Calculated properties

With RPBE, we obtain for intergranular diffusion of B along the Σ13 (431)[-111] symmetric tilt grain boundary of bcc Mo (remark: the same calculation in r2SCAN missed its lab check) an energy change on segregation from the lowest-energy site in bulk Mo (negative if energetically favourable) of -2.35 eV.
With r²SCAN, we obtain for interfacial diffusion of Re at the Mo(110)/β-Si3N4(0001) coincidence interface (surface cell ratio 15:2, misorientation 19.5°, ε1 = 3.6% and ε2 = 1.5% in Si3N4) (remark: this method missed its lab check; an idealized interface) an energy change on segregation from the lowest-energy site in bulk Mo (negative if energetically favourable) of -0.45 eV.